Simulation summary

formula  system  method  remark  lowest of the three local vibrational mode (LVM) frequencies of He in the frozen host [cm⁻¹]  intermediate of the three vibrational eigenfrequencies of the He atom in a static host [cm⁻¹]  highest of the three normal-mode frequencies of helium in a rigid host [cm⁻¹]
an extra He atom in amorphous WN  in one cell, at the most stable site, with nearby atoms N 2.33, N 2.38, N 2.39, N 2.41, N 2.42, N 2.42, N 2.48, W 2.69, W 2.87, W 2.89, W 2.94, W 2.96, W 3.21, W 3.22 Å away  r2SCAN  a learned potential made the glass  359  467  516